## orthorhombic SnLa₂Si (Amm2, no. 38)
DFT (r2SCAN) results
elastic constant (C11): 115 GPa
elastic constant (C12): 46.2 GPa
elastic constant (C13): 40.1 GPa
elastic constant (C22): 98.4 GPa
elastic constant (C23): 47.6 GPa
elastic constant (C33): 76.4 GPa

## BaFeCr2O8 (C2/m)
r2SCAN+U results
elastic constant (C46): -5.4 GPa

## trigonal In₃AgLa₂ (P3m1, no. 156)
DFT (r2SCAN) results
elastic constant (C11): 112 GPa
elastic constant (C12): 48.6 GPa
elastic constant (C13): 35.6 GPa
elastic constant (C33): 74.7 GPa
elastic constant (C44): 45.4 GPa
elastic constant (C14): 2.8 GPa

## orthorhombic GaCuMg (Imma, no. 74)
DFT (r2SCAN) results
elastic constant (C11): 177 GPa
elastic constant (C12): 40.2 GPa
elastic constant (C13): 61.8 GPa
elastic constant (C22): 146 GPa
elastic constant (C23): 60.6 GPa
elastic constant (C33): 154 GPa